Computed values

Crystal	System	Method	Remark	Result
dimerized Si(100)-(2×1) with one terminal Si-H bond per dimer atom	etch step (*Si)2(*SiH)Si• + SF4(g) → (*Si)2(*SiH)SiF + SF3(g) (the dangling bond taking F from SF4), 1.18 nm² cell	HSE06-D3(BJ)//r²SCAN+rVV10 with a CCSD(T) cluster correction	not checked against measurements	pre-reaction adsorption energy (negative = favorable) -0.27 eV
the reaction MoCp(CO)2(NO)* → MoCp(CO)(NO)* + CO* on Mo(111)	-	harmonic transition-state theory on optB88-vdW//rev-vdW-DF2	the same calculation in rev-vdW-DF2 missed its lab check on barriers; an adsorbate's ring lies on the surface, and has nearly left its metal; it probably has a faster way to split	log10 of the forward rate constant in s⁻¹ at 200 °C 12.0; log10 of the forward rate constant in s⁻¹ at 300 °C 12.3; log10 of the forward rate constant in s⁻¹ at 400 °C 12.4